DFT results

cubic CoSi (P213), B_{i} diffusion, at the highest saddle for diffusion in three dimensions, B next to 3 Co and 1 Si, host Si displaced off the lattice sites; DFT (r2SCAN); shortest boron-cobalt distance: 1.74 Å; shortest boron-silicon distance: 1.85 Å; B–vacancy distance (vacancy on the nearest ideal Si site): 1.04 Å; jump length of B: 2.83 Å